YPdAu2(100) surface in P4/mmm, tetragonal by r2SCAN meta-GGA → surface formation energy 0.92 J m-2
Tb5As4S(001) surface in I4/m, tetragonal by r2SCAN meta-GGA → surface formation energy 0.74 J m-2
dolomite-type SrSn(BO3)2(10-14) surface by r2SCAN meta-GGA → surface formation energy 0.86 J m-2
double perovskite Sr2FeSbO6(100) surface in P2_1/c, monoclinic by r2SCAN+U → surface formation energy 1.41 J m-2
Sc2Mn3Al in C2, (110) surface by r2SCAN meta-GGA → surface formation energy 1.69 J m-2
InAsSe(100) surface in Pbam, orthorhombic by r2SCAN meta-GGA → surface formation energy 0.06 J m-2
chalcopyrite BeGeAs2(116) surface by r2SCAN+rVV10 → surface formation energy 1.15 J m-2
BiInSe(101) surface in Pnma, orthorhombic by r2SCAN+rVV10 → surface formation energy 0.48 J m-2
Bi2CuFeO6 in R3, (10-14) surface by r2SCAN+U → surface formation energy 0.98 J m-2
GdCo4B4(001) surface in P4_2/nmc, tetragonal by r2SCAN meta-GGA → surface formation energy 2.20 J m-2
LiSrCd4 in P6/mmm, (0001) surface by r2SCAN meta-GGA → surface formation energy 0.61 J m-2
MnSi2O6 in P42/mnm, (101) surface by r2SCAN+U → surface formation energy 1.30 J m-2
Sr5Ti5O13(011) surface in P-1, triclinic by r2SCAN meta-GGA → surface formation energy 1.13 J m-2
Hf5O2(310) surface in C2/c, monoclinic by r2SCAN meta-GGA → surface formation energy 2.11 J m-2
Pt3Se2(10-14) surface in R32, rhombohedral by r2SCAN meta-GGA (remark: perhaps lowered by a distortion) → surface formation energy 0.57 J m-2
Sr6Sb3O(111) surface in Cmc2_1, orthorhombic by r2SCAN+rVV10 → surface formation energy 0.55 J m-2